DFT results

Q: What does PBEsol give for Cl diffusion along the Σ5 (001) twist grain boundary in bcc Mo (remark: the same calculation in r2SCAN missed its lab check)?
A: The substitutional chlorine energy relative to the most stable chlorine state there is 0.22 eV, the energy of the Cl–vacancy complex on Mo sites above the most stable Cl configuration there is 1.05 eV and the energy difference between the Cl interstitial or interstitialcy and the most stable state of Cl there is 0.00 eV.

Task: estimate the PBEsol result for Cl diffusion along the Σ5 (001) twist grain boundary in fcc Cu (remark: the same calculation in r2SCAN missed its lab check).
Answer: substitutional chlorine energy relative to the most stable chlorine state there 0.00 eV, energy of the Cl–vacancy complex on Cu sites above the most stable Cl configuration there 0.10 eV and energy difference between the Cl interstitial or interstitialcy and the most stable state of Cl there 0.57 eV